RhSi (Pnma), H trapped at a vacancy of Rh, H next to 1 Rh and 1 Si | r²SCAN | minimum H-Rh distance 1.68 Å | minimum H-Si distance 1.72 Å | distance from H to the nearest ideal Rh lattice site (vacant) 1.25 Å
H in the Σ = 5 (210) symmetric tilt boundary of fcc Rh, tilt axis [001], at interstitial sites, 3.1 atoms nm⁻² of solute | r²SCAN | shortest H–Rh interatomic distance 1.85 Å | Q$_{Bader}$ of solute H -0.09 e | segregation-induced normal expansion of the grain boundary, relative to the undecorated boundary 0.04 Å
RhAl (rhodium aluminide) (Pm-3m), interstitial H diffusion, highest saddle point along the three-dimensional migration path, H adjacent to 3 Rh and 2 Al | r²SCAN | minimum H-Rh distance 1.66 Å | minimum H-Al distance 1.76 Å | separation of the hydrogen atom from the closest ideal H-neighboring aluminum lattice site 1.57 Å | site-to-site distance d for the H jump 2.11 Å